{"formula": "LaPdCu₂", "sg": "R3m", "xc": "DFT (PBEsol)", "incompressibility [GPa]": 89}